Calculated properties

Compound  Symmetry  System  Method  Remark  Surface energy [J/m²]
Mg3V7Si5O20  #12  (1 1 -1) surface plane  r2SCAN+U  may be polar  2.0
HfFeP  #62  (1 0 1) surface plane  DFT-r2SCAN  -  2.2
tetragonal LiYO2  I41/amd  (101) surface  DFT-r2SCAN  -  0.9
Mn3CoPd2  #123  (1 0 3) surface plane  DFT-r2SCAN  -  1.8